Q: What does r2SCAN+rVV10 give for the reaction O-H* + Mn(EtCp)2 → O-Mn(EtCp)* + EtCpH (first ligand exchange) on hydroxylated (-111) surface of monoclinic HfO2, bearing 2.3 terminal and 2.3 bridging OH groups per square nanometre (periodic surface cell, 1.31 nm²) (remark: crowded by its periodic images)?
A: The Bader atomic charge Q(H) of the reacting atom in the transition-state structure is 0.42 e and the Bader atomic charge Q(Mn) of the reacting atom in the transition-state structure is 1.38 e.

Task: estimate the r2SCAN+rVV10 result for the reaction O-H* + O-TiI3* → (O)2TiI2* + HI (later ligand exchange; following O-H* + TiI4 → O-TiI3* + HI; the grafted Ti is bonded to one O and one OH of the surface) on OH-terminated amorphous SiO2 (4.1 OH/nm²) (periodic surface cell, 1.45 nm²) (remark: one patch of a glass that a learned potential made).
Answer: Bader atomic charge Q(H) of the reacting atom in the transition-state structure 0.56 e, Bader atomic charge Q(O) of the reacting atom in the transition-state structure -1.46 e, Bader atomic charge Q(Ti) of the reacting atom in the transition-state structure 1.98 e and Bader atomic charge Q(I) of the reacting atom in the transition-state structure -0.60 e